Calculated properties

Hf-Sc-Si-Al-O-N glass (cation ratio Hf:Sc:Si:Al = 52:24:17:7, N/(N+O) = 0.5)
functional: r2SCAN+rVV10
remark: a learned potential made the glass
ρ: 7.206 g/cm3
elastic modulus (E): 153 GPa
mean cation coordination number: 5.37
bond length (mean): 2.074 Å
formation energy: -2.55 eV atom⁻¹

glassy Fe–B–C (77 at.% Fe, 15 at.% B and 8 at.% C)
functional: r2SCAN meta-GGA
remark: a learned potential made the glass
ρ: 7.297 g/cm3
average coordination number Z: 11.9
bond length (mean): 2.458 Å
formation energy: 0.0946 eV atom⁻¹

Ge–Sb–S glass (21.5 at.% Ge, 14 at.% Sb and 64.5 at.% S)
functional: a learned potential
ρ: 2.999 g/cm3
atomic number density ρ_0: 33.86 atoms/nm³
MCN: 2.589

Al0.51Hf0.25Zr0.24Ox glass
functional: r2SCAN+rVV10
remark: a learned potential made the glass
ρ: 5.732 g/cm3
elastic modulus (E): 160 GPa
mean cation coordination number: 5.60
bond length (mean): 1.996 Å
formation energy: -3.47 eV atom⁻¹

As–Te–S glass (5 at.% As, 62 at.% Te and 33 at.% S)
functional: r2SCAN+rVV10
remark: a learned potential made the glass
ρ: 4.821 g/cm3
elastic modulus (E): 17.8 GPa
average coordination number Z: 2.17
bond length (mean): 2.586 Å
formation energy: 0.115 eV atom⁻¹

As–Se–S glass (38 at.% As, 29 at.% Se and 33 at.% S)
functional: r2SCAN+rVV10
remark: a learned potential made the glass
ρ: 3.693 g/cm3
elastic modulus (E): 14.2 GPa
average coordination number Z: 2.38
bond length (mean): 2.346 Å
formation energy: -0.0474 eV atom⁻¹

Si-B-La-O-N glass (cation ratio Si:B:La = 53:39:8, N/(N+O) = 0.45)
functional: r2SCAN+rVV10
remark: a learned potential made the glass
ρ: 2.845 g/cm3
elastic modulus (E): 104 GPa
mean cation coordination number: 3.81
bond length (mean): 1.732 Å
formation energy: -2.01 eV atom⁻¹

glassy W–Ni–B–P (38 at.% W, 35 at.% Ni, 12 at.% B and 15 at.% P)
functional: r2SCAN meta-GGA
remark: a learned potential made the glass
ρ: 12.85 g/cm3
average coordination number Z: 11.4
bond length (mean): 2.567 Å
formation energy: -0.0470 eV atom⁻¹

Si-B-O-N glass (cation ratio Si:B = 53:47, N/(N+O) = 0.22)
functional: r2SCAN+rVV10
remark: a learned potential made the glass
ρ: 2.172 g/cm3
elastic modulus (E): 65.2 GPa
mean cation coordination number: 3.47
bond length (mean): 1.549 Å
formation energy: -2.31 eV atom⁻¹

glassy Ta–Cu–Hf (56 at.% Ta, 26 at.% Cu and 18 at.% Hf)
functional: r2SCAN meta-GGA
remark: a learned potential made the glass
ρ: 14.30 g/cm3
average coordination number Z: 12.4
bond length (mean): 2.922 Å
formation energy: 0.126 eV atom⁻¹

Si-Mg-O-N glass (cation ratio Si:Mg = 61:39, N/(N+O) = 0.5)
functional: r2SCAN+rVV10
remark: a learned potential made the glass
ρ: 2.917 g/cm3
elastic modulus (E): 158 GPa
mean cation coordination number: 4.28
bond length (mean): 1.865 Å
formation energy: -2.02 eV atom⁻¹

glassy Co–Fe–Sc–B (48 at.% Co, 24 at.% Fe, 10 at.% Sc and 18 at.% B)
functional: r2SCAN meta-GGA
remark: a learned potential made the glass
ρ: 7.133 g/cm3
bond length (mean): 2.507 Å
formation energy: -0.0531 eV atom⁻¹

glassy calcium-magnesium-lanthanum (70 at.% Ca, 20 at.% Mg and 10 at.% La)
functional: r2SCAN meta-GGA
remark: a learned potential made the glass
ρ: 2.007 g/cm3
average coordination number Z: 12.3
bond length (mean): 3.791 Å
formation energy: 0.0518 eV atom⁻¹

amorphous Sb35Ge20Sn15S30
functional: r2SCAN+rVV10
remark: a learned potential made the glass
ρ: 5.121 g/cm3
elastic modulus (E): 35.9 GPa
average coordination number Z: 3.10
bond length (mean): 2.660 Å
formation energy: -0.0949 eV atom⁻¹

Ge–Si–Te–Se glass (29 at.% Ge, 20 at.% Si, 27 at.% Te and 24 at.% Se)
functional: r2SCAN+rVV10
remark: a learned potential made the glass
ρ: 4.498 g/cm3
elastic modulus (E): 27.1 GPa
average coordination number Z: 2.96
bond length (mean): 2.508 Å
formation energy: -0.0604 eV atom⁻¹

titanium dioxide glass
functional: r2SCAN+rVV10
remark: a learned potential made the glass
ρ: 3.936 g/cm3
elastic modulus (E): 125 GPa
mean cation coordination number: 5.68
bond length (mean): 1.943 Å
formation energy: -3.29 eV atom⁻¹

Si0.5K0.29B0.14P0.07Ox glass
functional: r2SCAN+rVV10
remark: a learned potential made the glass
ρ: 2.253 g/cm3
mean cation coordination number: 4.72
bond length (mean): 2.124 Å
formation energy: -2.73 eV atom⁻¹

Mo–Al–B glass (47 at.% Mo, 13 at.% Al and 40 at.% B)
functional: r2SCAN meta-GGA
remark: a learned potential made the glass
ρ: 7.445 g/cm3
average coordination number Z: 11.3
bond length (mean): 2.547 Å
formation energy: -0.101 eV atom⁻¹

Si0.5Al0.29Y0.21Ox glass
functional: r2SCAN+rVV10
remark: a learned potential made the glass
ρ: 3.245 g/cm3
elastic modulus (E): 95.2 GPa
mean cation coordination number: 4.68
bond length (mean): 1.879 Å
formation energy: -3.22 eV atom⁻¹

Si-Al-O-N glass (cation ratio Si:Al = 78:22, N/(N+O) = 0.5)
functional: r2SCAN+rVV10
remark: a learned potential made the glass
ρ: 2.848 g/cm3
elastic modulus (E): 163 GPa
mean cation coordination number: 4.05
bond length (mean): 1.733 Å
formation energy: -1.95 eV atom⁻¹

tungsten-nickel-boron glass (50 at.% W, 10 at.% Ni and 40 at.% B)
functional: r2SCAN meta-GGA
remark: a learned potential made the glass
ρ: 14.70 g/cm3
average coordination number Z: 11.2
bond length (mean): 2.524 Å
formation energy: 0.00425 eV atom⁻¹

SiAlBOx glass (Si:Al:B = 88:7:5)
functional: r2SCAN+rVV10
remark: a learned potential made the glass
ρ: 2.227 g/cm3
elastic modulus (E): 68.1 GPa
mean cation coordination number: 3.95
bond length (mean): 1.618 Å
formation energy: -2.96 eV atom⁻¹

Si0.38Ca0.37B0.25Ox glass
functional: r2SCAN+rVV10
remark: a learned potential made the glass
ρ: 2.624 g/cm3
elastic modulus (E): 58.6 GPa
mean cation coordination number: 4.62
bond length (mean): 1.968 Å
formation energy: -3.04 eV atom⁻¹

Ta0.5Ba0.25Bi0.25Ox glass
functional: r2SCAN+rVV10
remark: a learned potential made the glass
ρ: 7.377 g/cm3
elastic modulus (E): 54.7 GPa
mean cation coordination number: 6.10
bond length (mean): 2.307 Å
formation energy: -2.77 eV atom⁻¹